When rhombohedral ordered InGa₀.₅Al₀.₅S₃ (#146) is calculated with RPBE, the formation energy is -0.67 eV per atom.